First-principles data

MgBaO2 in No. 129, (100) face, t_film = 11.8 Å
functional: HSE
surface energy: 0.90 J/m²

Sr2MgAg in Fm-3m, Pb substituting for Mg, 1 in 8
functional: r²SCAN
lattice constant a: 8.085 Å
mean distance from the doped site to its 8 nearest neighbours: 3.419 Å
change in volume per atom: -0.185 %

MoHf2Ge2 in No. 127
functional: GGA-PBEsol
volume: 17.1 Å³ per atom

PtTi6Te2 in No. 189, neutral antisite Pt on the Te sublattice, supercell size: 27 atoms, reference: pure elements
functional: optB88-vdW
remark: doubtful: it includes the strain energy of another functional's geometry
formation energy: -0.63 eV

WNb2TaC3 in No. 160, neutral Ta vacancy, supercell size: 28 atoms
functional: r²SCAN+SOC
density of states within about 0.4 eV of the Fermi level: 0.413 states/eV per atom

barium hexafluorosilicate in No. 225, (110) face, t_film = 12.1 Å
functional: r²SCAN+D4
surface energy: 0.55 J/m²

In3AgPtIrY3 in No. 143, Fe replacing Pt, sublattice concentration 1/6
functional: GGA-PBEsol
density of states within about 0.4 eV of the Fermi level: 0.610 states/eV per atom
spin polarisation near the Fermi level: -7.76 %
net spin moment of the cell: 2.18 μB
largest spin moment on one atom: 2.331 μB

Ga3Co in No. 136, (100) face, t_film = 9.3 Å
functional: MS2
density of states within about 0.2 eV of the Fermi level: 0.512 states/eV per atom

Sn6SiO8 in No. 119, Ti replacing Sn, sublattice concentration 1/12
functional: r²SCAN+D3(BJ)
remark: doubtful: the moment doesn't fit the electron count, so bands are partly filled on this k-mesh
net spin moment of the cell: 1.333 μB
largest spin moment on one atom: 0.562 μB

Al2Ag3Au3 in No. 189
functional: HSE
density of states within about 0.4 eV of the Fermi level: 0.183 states/eV per atom

Ga6Zn2Ba in No. 123
functional: GGA-PBEsol
remark: doubtful
density of states within about 0.4 eV of the Fermi level: 0.336 states/eV per atom

Si7CGe6 in R3, Ga substituting for Si (site 2 of 3), 1 in 14
functional: GGA-PBEsol
substitution energy: 0.34 eV

Sc2YN3 in No. 59, (100) face, t_film = 6.5 Å
functional: HISS
computed band gap: 2.32 eV

Mg3InAlO6 in R3m
functional: r²SCAN
lattice constant a: 3.280 Å
lattice constant c: 40.39 Å

K2VCl3F in Immm
functional: GGA-PBEsol
remark: not the ground state
shear modulus (Hill average): 14.96 GPa
Young's modulus (Hill average): 38.92 GPa
largest spin moment on one atom: 2.281 μB
Poisson's ratio (Hill average): 0.301
longitudinal speed of sound in a polycrystal: 4.437 km/s
transverse speed of sound in a polycrystal: 2.367 km/s

Al2Co2Ti in No. 160, Au replacing Co (next to 6 Al and 6 Co), sublattice concentration 1/14
functional: GGA-PBEsol
lattice constant a: 2.759 Å
lattice constant c: 30.16 Å
mean distance from the doped site to its 12 nearest neighbours: 2.711 Å
change in volume per atom: 1.879 %